Computed values

formula & space group & case & functional & remark & result \\
\hline
Sn2(BF4)F3 & Pnma & - & r²SCAN+rVV10 & - & ΔEf -2.73 eV atom⁻¹ \\
Li2SiTeSe2 & Cmc2_1 & - & HSE & - & theoretical minimum direct energy gap 2.97 eV; theoretical Eg (with SOC) 2.69 eV \\
CdP2O6N2H6 & P3 & - & r²SCAN+D4 & - & K0 42 GPa \\
Bi3Rh3O11 & Pn-3 & - & r²SCAN & - & ΔEf -1.11 eV atom⁻¹ \\
Li2Ni3O2F4(001) surface & C2/m & slab: large & the study of adsorption in HSE06 (starting from r²SCAN's structures) & - & energy of adsorption of CO from the Heyd–Scuseria–Ernzerhof (HSE06) functional -0.45 eV \\
SnGe2Si & I-42d & - & r²SCAN & - & ΔEf 0.04 eV atom⁻¹ \\
Nb2Re & P-3m1 & - & r²SCAN & - & density 12.38 g/cm3; energy above the convex hull of competing phases 45 meV atom⁻¹; cohesive energy per atom 6.98 eV atom⁻¹; total DOS at the Fermi energy 0.48 per eV per atom \\
TiSiSe & P4/nmm & - & r²SCAN+rVV10 & - & density 5.28 g/cm3; energy above the convex hull of competing phases -11 meV atom⁻¹; cohesive energy per atom 5.12 eV atom⁻¹; total DOS at the Fermi energy 0.13 per eV per atom \\
Cs12Ag5BiCuV5Te24 & P1 & neutral point defect v_Ag, Ag-rich chemical potentials & r²SCAN+rVV10 & - & E_form 0.97 eV \\
PtGeS & Pca2_1 & - & r²SCAN & - & density 9.69 g/cm3; energy above the convex hull of competing phases -213 meV atom⁻¹; cohesive energy per atom 4.85 eV atom⁻¹ \\
MgFeIr2 & Fm-3m & - & r²SCAN & - & magnetization 0.87 T \\
BaTb2S4 & Pnma & - & r²SCAN & - & ΔEf -2.49 eV atom⁻¹ \\
Ba2Si2Te & I-42d & - & HSE & - & theoretical Eg 1.64 eV \\
PrAu2Al2 & P4/nmm & - & r²SCAN & - & K0 107 GPa \\
Sr2ZrGeO6 & I4/m & interstitial H & SCAN & in a cell of 20 atoms & single-atom hydrogen binding energy in the host -2.70 eV; ΔV on adding one H atom 15.3 Å3 \\
Nb2CSeS & P321 & - & r²SCAN+rVV10 & - & interlayer sliding barrier 0.18 meV Å⁻²; interlayer sliding barrier (at the harder gap if there are two) 0.24 meV Å⁻² \\
La2MoO6 & I-42m & (101) surface & r²SCAN & about 0.5 eV more on a face of like energy & electron affinity at the semilocal level 1.91 eV; ionization energy (IE) calculated with a semilocal XC functional 6.04 eV \\
Mg7Nb18O36 & Pm & - & r²SCAN & - & net spin moment 0.00 μ_B/atom \\
TaPt2 & Cmcm & - & r²SCAN & - & K0 265 GPa \\
Rh7AsP3 & I4/mmm & - & r²SCAN, with faces that a learned potential relaxed and DFT didn't & - & 5 nm particle formation energy from slabs optimized with a machine learning potential rather than DFT -0.576 eV atom⁻¹ \\
Ni2Sb & P4/nmm & (001) surface, sites: 1 & RPA, on RPBE's structures & - & RPA adsorption energy of H 0.26 eV; CO adsorption energy (RPA) -0.99 eV; ΔE_H* − ΔE_CO* at the RPA level 1.25 eV \\
Al2W3N6 & P6_3/mcm & - & a fit to the RPA's screening (on r²SCAN's bands) & - & inverse screening length 1.49 Å⁻¹ \\
CsDySe2 & R-3m & - & r²SCAN+rVV10 & - & ΔEf -2.04 eV atom⁻¹ \\
NaMgAs & P4/nmm & - & r²SCAN & - & shear modulus 23 GPa; Young's modulus (Y) 56 GPa \\
NdBi2CuO4Cl2 & I-4m2 & - & HSE & - & ΔEf -1.73 eV atom⁻¹ \\
LiAs3O8 & C2/c & - & HSE & - & theoretical Eg 3.33 eV \\
BaReO4 & Cmcm & - & r²SCAN & - & net spin moment 0.00 μ_B/atom \\
TaZnGa2(112) surface & I-4m2 & - & r²SCAN & - & surface energy 1.61 J m⁻² \\
Sc5Rh2 & C2/c & (111) surface & r²SCAN & - & adsorption energy E_ads of H at the r2SCAN level -0.94 eV \\
SnGe25Si14 & P-4 & - & r²SCAN & - & static permittivity εs in the screened Coulomb potential of a point charge 14.5 \\
Fe3Rh2Al & P4/mmm & elements: metals & r²SCAN & - & lowest E_f (antisite pair) 0.62 eV \\
Lu2Sc2GaAl3O12 & P-1 & - & HSE & - & ΔEf -3.25 eV atom⁻¹ \\